r2SCAN meta-GGA gives CuScSeS in C2/m a bulk modulus B of 69 GPa.
r²SCAN+rVV10 with HSE06 band edges predicts that Cu2ZnGeS4(103) [I-42m] grown on Zr3GeO8(103) [I-42m], lattice match 2 has a VBO (Cu2ZnGeS4 − Zr3GeO8) of 2.90 eV and a CBO (Cu2ZnGeS4 − Zr3GeO8) of -1.15 eV.